Calculated properties

Formula, Space group, System, Functional, Electron affinity [eV]
Cd4PbSe5, #44, "(100)-oriented surface, 6.6 Å film", optB88-vdW, 4.12
bismuth antimonide, #160, "(11-20)-oriented surface, 8.8 Å film", DFT-PBEsol, 4.04
BiSbSTe2, -, sheet, hybrid DFT (HSE06), 4.35
ScYN2, #12, "(010)-oriented surface, 6.6 Å film", HSEsol, 1.62